First-principles data

When a (110) slab of anatase hafnium(IV) oxide (film 5.6 angstroms in thickness) is calculated with BLYP, the valence band maximum below the vacuum level is 6.36 eV. When a (11-20) slab of B2NP (R3m) (film 8.6 angstroms in thickness) is calculated with DFT (PBEsol), the valence band maximum below the vacuum level is 4.78 eV.